According to hybrid DFT (HSE06), Cu5Au (C2/m) has a cell volume per atom of 13.0 Å^3/atom.

At the AM05 level, TaPd (P4/mmm) shows a cell volume per atom of 15.7 Å^3/atom.

According to SevenNet-0 (machine-learned potential), Zr2AuAg (P4mm) has a cell volume per atom of 20.3 Å^3/atom.

According to DFT (PBEsol), Rb2AgAuSe2 (P-6m2) has a cell volume per atom of 28.7 Å^3/atom.